DFT results

Calculations on a Mg atom occupying a Hf lattice site adjacent to a Si atom occupying a Hf lattice site in o-hafnium oxide (space group Pca2_1) (charge -3, spin 1/2, about C1 symmetry, nucleus: O with 1 Si at 1.68 Å and 2 Hf at 2.17 to 2.21 Å, 1.68 Å from the atom with the most spin) with PBEsol on HSE06 geometries (remark: the electron may be partly the host's own; the sign means little, as η is near 1) yield a ¹⁷O NQCC of 2.85 MHz.